First-principles data

Task: estimate the r²SCAN+rVV10 on rescaled r²SCAN geometries result for N bound to the Si vacancy in tungsten disilicide (I4/mmm) (N uptake from NH₃ with H₂ evolution, at a site bordered by 1 Si and 4 W, counting the cost of creating the vacancy by moving one Si to its elemental phase) (remark: not checked against measurements; vacancy energies converge slowly with the cell's size in this crystal).
Answer: solution energy (without zero-point energy) 4.30 eV and solution energy (with zero-point energy from r2SCAN) 3.86 eV

Task: estimate the HSE06 on r²SCAN geometries result for a Ga atom (with a share of the trapped electrons; neighbours O at 1.88, 1.89 and 1.98 Å; nearest metal Ga at 2.60 Å; 1.68 Å from the defect) at an O vacancy (charge 0; the missing O was bonded to 1 In and 2 Ga; nearest metals Ga at 1.5 Å, Ga at 1.7 Å, In at 2.7 Å, Ga at 3.3 Å and Zn at 3.6 Å) in amorphous In-Ga-Zn oxide (In:Ga:Zn = 3:2:1) (remark: such values missed their lab check; a learned potential made the glass).
Answer: quadrupole coupling C_Q of ⁷¹Ga 23.4 MHz and field-gradient asymmetry η 0.17